HfZrO4 in Pc, W on Hf's site next to interstitial H, polar orthorhombic phase, Hf and Zr in alternate (001) planes, charge 0, spin 1/2, about C1 symmetry, nucleus: W with 1 H at 1.65 Å and 7 O at 2.05 to 2.22 Å, part of the defect and with the most spin by hybrid DFT (HSE06) (remark: transition-metal guests' couplings missed their lab check; the orbital term is left out, and may be large; the isotropic part lacks core polarization; in a test radical the isotropic part was over 25% off the all-electron value) → dipolar hyperfine constant T(¹⁸³W) (A∥ = A<sub>iso</sub> + 2T) -34.6 MHz